| compound | system | functional | remark | result |
|---|---|---|---|---|
| fluorinated m-HfO2(001) with 7.6 bridging F/nm² | F atom (bonded to Hf of the surface) of reacted hexafluorobutadiene (split into C4F5 (on Hf and O) and F (on Hf)), at a coverage of 0.95/nm² | HSE06 ΔSCF on r2SCAN+rVV10 geometries | not checked against measurements; one of several forms of this termination; the surface is metastable, as it has a lower form; other products may be lower | F 1s CLS relative to the F atom bonded to C in gas-phase C4F6, d(F–C) 1.35 Å -4.03 eV |
| clean α-Al2O3(1-102) surface | F atom (bonded to Al of the surface; accepting an H bond from O) of reacted HF (split into F (on Al) and H (on O)), at a coverage of 0.82/nm² | r2SCAN ΔSCF on r2SCAN+rVV10 geometries | not checked against measurements; other products may be lower | F 1s binding energy minus that of F bonded to H in gaseous HF -4.60 eV; F 1s CLS in the initial-state approximation, relative to F bonded to H in isolated HF molecules -1.92 eV; electronic relaxation part of the fluorine 1s XPS shift, referenced to F attached to H in HF vapour -2.68 eV |
| trimethylsilylated α-cristobalite SiO2(101) (2.4 OSiMe3/nm², 2.4 OH/nm²) | F atom (bonded to Ti; one of 4 alike) of intact adsorbed TiF4, at a coverage of 0.61/nm² | r2SCAN ΔSCF on r2SCAN+rVV10 geometries | not checked against measurements; one of several forms of this termination | F 1s binding energy minus that of F bonded to Ti in gaseous TiF4 -2.31 eV; F 1s CLS in the initial-state approximation, relative to F bonded to Ti in isolated TiF4 molecules -1.13 eV; electronic relaxation part of the fluorine 1s XPS shift, referenced to F attached to Ti in TiF4 vapour -1.18 eV |
| clean NiSi(010) slab (Miller indices referred to the Pnma cell with b shortest) | F atom (bonded to Ta, and to Si of the surface) of intact adsorbed TaF5, at a coverage of 0.89/nm² | RPBE ΔSCF on r2SCAN+rVV10 geometries | not checked against measurements; the thin slab distorts; the surface is metastable, as it has a lower form; partly dissociated, with a bond stretched by over 18%; at best metastable, as a reacted form is lower | ΔE_B(F 1s) + Φ(adsorbate-free surface), relative to the average over 5 F bonded to Ta in gaseous TaF5 -2.36 eV |
| bare monoclinic ZrO2(-111) | F atom (bonded to Xe, and to Zr of the surface) of intact adsorbed XeF2, coverage 0.75 per nm² | HSE06 ΔSCF on r2SCAN+rVV10 geometries | not checked against measurements; at best metastable, as a reacted form is lower; less sure, as electrons probably drifted into a level that the hole pulls down | F 1s binding energy minus that of F bonded to Xe in gaseous XeF2 -0.76 eV |
| hydroxylated anatase TiO2(001) slab with 4.7 terminally bound OH per nm² of surface | F atom (bonded to Cl) of intact adsorbed ClF3, at a coverage of 0.78/nm² | PBEsol ΔSCF on r2SCAN+rVV10 geometries | not checked against measurements; the real surface's full reconstruction is left out; partly dissociated, with a bond stretched by over 18%; less sure, as electrons probably drifted into a level that the hole pulls down | F 1s chemical shift referenced to gas-phase ClF3, mean of 3 F bonded to Cl -3.64 eV |
| pristine iridium (111) substrate | F atom (in F5W; bonded to W; F-W 1.89 Å) of the adsorbed product of the step WF6 → WF5* + F*, at a coverage of 0.98/nm² | r2SCAN ΔSCF on r2SCAN+rVV10 geometries | not checked against measurements; the product may have lower forms; a charge-transfer final state, so the main line may lie higher | F 1s binding energy shift relative to F bonded to W in gas-phase WF6 (work function of the adsorbate-free surface added) -4.69 eV; F 1s BE shift due to final-state effects, referenced to F bound to W in WF6 vapor (WF of the adsorbate-free surface added to the BE) -2.70 eV |
| fluorinated bixbyite-type Y2O3(111) with 3.1 F atoms/nm² in bridge sites | F atom (in C5HF6O2; bonded to C, and to Y of the surface) of reacted hexafluoroacetylacetone (enol) (split into C5HF6O2 (on Y) and H (on O)), at a coverage of 0.52/nm² | r2SCAN ΔSCF on r2SCAN+rVV10 geometries | not checked against measurements; other products may be lower | core-level F 1s binding-energy shift (relative to F bonded to C in gaseous Hhfac, F-C 1.35 Å) -1.12 eV; initial-state part of the F 1s shift (relative to F bonded to C in gaseous Hhfac, F-C 1.35 Å) 0.27 eV; final-state (screening) part of the F 1s shift (relative to F bonded to C in gaseous Hhfac, F-C 1.35 Å) -1.39 eV |
| pristine molybdenum (110) substrate | F atom (in C4F4; bonded to C, and to Mo of the surface; one of 2 alike) of reacted hexafluorobutadiene (split into C4F4 (on Mo) and 2 × F (on Mo)), at a coverage of 0.89/nm² | RPBE ΔSCF on r2SCAN+rVV10 geometries | not checked against measurements; other products may be lower | E_B(F 1s) plus adsorbate-free surface work function, minus E_B of F bonded to C in gaseous C4F6 (F–C 1.31 Å) -4.92 eV |